Computed values

* Mn2CoPt in P4/mmm: optB86b-vdW total magnetic moment per atom 0.73 μB/atom
* Mn2RuSi in F-43m: PBEsol+SOC (remark: doubtful) total magnetic moment per atom 0.50 μB/atom
* MnPt5 in Cmmm: DFT-PBEsol total magnetic moment per atom 0.73 μB/atom
* Fe3Al2Sn in P-3m1: r2SCAN+SOC total magnetic moment per atom 1.00 μB/atom
* GeCu2O4 in Fddd, +1% biaxial strain in the (110) plane: DFT (LDA) total magnetic moment per atom 0.00 μB/atom
* Gd3ScO in Pm-3m: sX-LDA (remark: not the ground state) total magnetic moment per atom 4.97 μB/atom
* Pt2Fe7 in P-31m: HSEsol total magnetic moment per atom 2.45 μB/atom
* Cr3Ga in Fm-3m: DFT-r2SCAN total magnetic moment per atom 0.74 μB/atom
* K2TiRuF6 in Fm-3m: DFT-PBEsol (remark: doubtful) total magnetic moment per atom 0.20 μB/atom
* cubic perovskite calcium ferrate(IV): optB88-vdW total magnetic moment per atom 0.67 μB/atom
* Mo2ZrS3Te3 in P3m1, on the lattice of Hf2ZrS3Te3: v2-sregTM total magnetic moment per atom 0.24 μB/atom
* TiCu3Al2 in P4/mmm: MS1 total magnetic moment per atom 0.14 μB/atom